r²SCAN+rVV10 predicts that the reaction O-H* + O-MoCl4* → (O)2MoCl3* + HCl (later ligand exchange; following O-H* + MoCl5 → O-MoCl4* + HCl; the grafted Mo is bonded to one O and one OH of the surface) on amorphous SiO2 with 4.1 OH per nm² (1.45 nm² cell) (remark: one patch of a glass that a learned potential made) has a H-Cl distance at the transition state (a bond that the reaction forms) of 1.45 Å, a O-H distance at the transition state (a bond that the reaction breaks) of 1.36 Å, a Mo-Cl distance at the transition state (a bond that the reaction breaks) of 2.66 Å and a lower bound on the transition state's imaginary frequency of 90 cm-1.